Calculated properties

C<sub>2</sub>H<sub>4</sub>* → CH<sub>2</sub>CH* + H* on N-precovered Al/Sc-terminated Al<sub>3</sub>Sc(111) (13.8 N/nm²), supercell area of 1.16 nm²
functional: harmonic transition-state theory on RPBE//rev-vdW-DF2
remark: the surface itself rearranges; the layer rearranges into a higher form than its reference, and a lower one may exist; the layer rearranges into a lower form than its reference; the layer has a lower arrangement that the search missed; the barrier may be too high, as the path starts above the reactants' lowest state; counts from the reactant's rearranged layer; the top may be too high, as its layer is in a higher form than the reactant's; the layer is metastable
lg(k<sub>rev</sub>/s⁻¹) at 300 °C, site-normalised, unit coverages: -8.7

adsorbed Si atom on Pd/Si-terminated Pd<sub>2</sub>Si(11-21) (Fe<sub>2</sub>P type), topmost atoms moved to the most favorable positions found, as-cut periodicity retained
functional: PBEsol + transition-state theory with r2SCAN vibrations
remark: the same calculation in r2SCAN missed its lab check on pure metals' adatoms; the vibrations may not be converged with the k-points; the crystal distorts easily, so it may depend on the cell; may be far off, as the crystal is nearly unstable; the path runs obliquely to this direction
log10 D of the defect itself, not weighted by its concentration, in cm²/s at 300 °C along [11-2]: -7.8
decimal logarithm of the thickness-weighted surface mass diffusivity δD in cm³/s at 100 °C, [11-2] direction, in the stoichiometric crystal: -31.2
decimal logarithm of the thickness-weighted surface mass diffusivity δD in cm³/s at 300 °C, [11-2] direction, in the stoichiometric crystal: -23.8
decimal logarithm of the thickness-weighted surface mass diffusivity δD in cm³/s at 400 °C, [11-2] direction, in the stoichiometric crystal: -21.8

N on O's site in amorphous In-Ga-Zn oxide (In:Ga:Zn = 3:1:2), at an O site originally bonded to In at 2.07 Å, In at 2.13 Å, In at 2.15 Å, Fermi level at the conduction band minimum, against ½N2 and ½O2
functional: r2SCAN meta-GGA
remark: a learned potential made the glass; not checked against measurements, and a related check on crystals missed; a single hole may be bound too weakly; one site in one model
E<sub>f</sub> (q = 0): 4.55 eV

diamond cubic elemental silicon in Fd-3m, no. 227, substitutional copper impurity, μ<sub>tot</sub>(q = 0) = 1 μB, μ<sub>tot</sub>(q = -1) = 0 μB
functional: DD-r2SCAN
remark: the spin is unsure
mass-weighted displacement ΔQ between charge states 0 and -1: 2.74 amu^½ Å
largest atomic displacement between the 0 and -1 charge states: 0.17 angstrom

Y in place of Al at the 180° domain wall on (21-30) in wurtzite AlN, an IDB* with a kink every 2½ cells, whose step moves those kinks, at +2% biaxial strain across the polar axis, charge 0, one defect per 82 Å² of wall
functional: HSE06 on r2SCAN+rVV10 geometries
remark: not checked against measurements
migration barrier for the domain-wall step through the defect, easier direction: 0.629 eV
energy barrier for the domain wall to step through the defect in the harder direction: 0.652 eV
highest overall energy barrier for domain-wall motion past the defect in the easier direction: 0.979 eV
overall activation energy for the domain wall to cross the defect, harder direction: 1.047 eV
domain-wall propagation barrier in the absence of the defect, at equal wall area: 0.824 eV

tetragonal Zr<sub>2</sub>Si (dizirconium silicide) in I4/mcm, no. 140, Zr-rich by 0.2 at.%
functional: RPBE + dilute-defect thermodynamics
remark: the same calculation in r2SCAN missed its lab check on diffusion in compounds
effective activation energy of Si vacancy diffusion along the c axis at 300 °C (formation + migration): 1.78 eV
effective activation energy of Zr vacancy diffusion along the c axis at 300 °C (formation + migration): 6.09 eV
Arrhenius activation energy of D<sub>c</sub> for the Zr antisite-vacancy pair at 300 °C, including defect formation and migration: 1.96 eV
Q<sub>eff</sub> for c-axis diffusion via divacancies at 300 °C, E<sub>f</sub> + E<sub>m</sub>: 5.13 eV
effective activation energy of Si interstitial diffusion along the c axis at 300 °C (formation + migration): 6.17 eV
effective activation energy of Zr interstitial diffusion along the c axis at 300 °C (formation + migration): 5.52 eV

the reaction Ru(dmpd)2(g) + 3/2 CH3OH(g) → Ru(s) + 7 C2H4(g) + 3/2 CO(g), dmpd: 2,4-dimethylpentadienyl
functional: ωB97M-V with measured sublimation enthalpies
remark: this method missed its lab check
reaction enthalpy at 298 K: 3.40 eV

layered hexagonal (held flat) Al0.67Sc0.33N with B on 16.7% of the cation sites, clamped to the wurtzite phase's (0001) plane at -3% biaxial strain, one quasi-random Al24Sc16B8N48 cell
functional: r2SCAN meta-GGA
remark: not checked against measurements
energy relative to the wurtzite film: 251.6 meV per formula unit

low-density amorphous InGaZnO<sub>4</sub> (5.53 g/cm³), O atom (bonded to 1 Ga and 3 Zn; 3.79 Å from the defect) at an O vacancy (charge +2; the missing O was bonded to 1 In, 1 Ga and 1 Zn; nearest metals Zn at 2.4 Å, In at 2.5 Å, Ga at 2.7 Å, Zn at 3.0 Å and In at 3.2 Å)
functional: HSE06 on r2SCAN geometries
remark: such values missed their lab check; a learned potential made the glass
¹⁷O quadrupole coupling C_Q (eQV_zz/h): 2.10 MHz

dissociative electron attachment to gas-phase Al(O<sub>2</sub>CH) giving O<sub>2</sub>CH⁻ and Al
functional: ωB97M-V//ωB97X-D3(BJ)
remark: not checked against measurements
reaction threshold energy from thermochemistry at 0 K: 2.02 eV

reaction AlCl(NCO)⁺(g) → Al(NCO)(g) + Cl⁺(g)
functional: ωB97M-V//ωB97X-D3(BJ)
remark: not checked against measurements
0 K dissociation energy: 8.31 eV

O-deficient orthorhombic Pca2_1 Hf<sub>0.25</sub>Zr<sub>0.75</sub>O<sub>2</sub> with uncompensated vacancies on 3.12% of the O sites, fully relaxed, one Zr<sub>24</sub>Hf<sub>8</sub>O<sub>62</sub> SQS, uniform shift-across (SA) switching path through Pbcm, O passing through the cation planes
functional: DFT-LDA
remark: not checked against measurements
transition-state energy for polarization switching, relative to the initial polar state: 112.8 meV per formula unit
energy of the polarization-reversed state with respect to the starting state, for a fixed dopant arrangement: 3.4 meV per formula unit
ferroelectric polarization P<sub>s</sub> along c, half of the total reversal 2P_s: 64.2 μC/cm2

asymmetric 27.8° grain boundary (2 -8 7)/(-10 4 1) (Σ13) in bcc W
functional: r2SCAN meta-GGA
site-to-nucleus distance of the largest interstitial site: 2.14 angstrom

bare (111)-oriented aluminum surface, surface Al atom (bonded to 9 Al, and to Mo of the adsorbate; 0.3 Å below the adsorbate-free surface's top heavy atom) beside the adsorbed product of the step MoF6 → MoF5* + F*, θ = 0.91 nm⁻²
functional: r2SCAN+rVV10
remark: the product may have lower forms
minimum Al–Al bond length: 2.63 angstrom
largest bond length d(Al–Al): 2.96 angstrom
Al–Mo bond length to the adsorbate: 2.68 angstrom

amorphous 10:1:1 indium-gallium-zinc oxide, In atom (bonded to 6 O; 3.14 Å from the defect) at interstitial H (charge +1; as a hydroxyl; nearest metals In at 2.5 Å, In at 2.6 Å, In at 2.6 Å, In at 2.9 Å and In at 3.1 Å)
functional: HSE06 on r2SCAN geometries
remark: such values missed their lab check, which had only other elements; a learned potential made the glass
¹¹⁵In NMR quadrupolar coupling parameter C_Q: 229 MHz

α-quartz SiO2 in P3221, As on O's site, net spin 1 μB at charge +2 and 0 μB at charge +1, in a metastable form at charge +1
functional: r2SCAN meta-GGA
remark: it has rearranged away from the named sites; a lower electronic state was found; a lower state was found; such energies were too low in their lab check
vertical emission energy for radiative capture of an electron by the defect in charge state +2: 3.22 eV
E<sub>opt</sub> (vertical), electron photoionization to the conduction band from charge +1: 5.16 eV
classical (Franck-Condon) emission energy for radiative hole capture at charge +1: 1.45 eV
Franck-Condon photoionization energy for hole release from charge +2: 3.39 eV